Computed values

PET-OMat-S (machine-learned potential) predicts that InBi (space group P63/mmc, No. 194) has an energy relative to the F-43m structure of 44.00 meV/atom.